[r2SCAN+U] Np2PuF11 (space group No. 72): volume = 17.8 Å³ per atom
[r2SCAN] TaNi14Zn (space group No. 123): volume = 11.0 Å³ per atom
[r2SCAN] Eu2CuO4 (space group No. 139): volume = 12.9 Å³ per atom
[r2SCAN] La8Co2N (space group No. 12): volume = 29.5 Å³ per atom